Simulation summary

Task: estimate the r2SCAN result for NiAl3 (010) (P2_1/m, No. 11) (8.6 Å film).
Answer: work function φ 4.3 eV

Task: estimate the r2SCAN result for MnNiAl2 (110) (P4/mmm, No. 123) (5.9 Å film) (remark: doubtful).
Answer: work function φ 4.6 eV

Q: What does r2SCAN give for a (001) film of NiFe (about 8 Å thick ({311} on the underlying cubic axes), with Mn for the outermost Fe)?
A: The work function φ is 3.9 eV.

Q: What does r2SCAN give for ReSTe (001) (F-43m, No. 216) (15.3 Å film)?
A: The work function φ is 4.8 eV.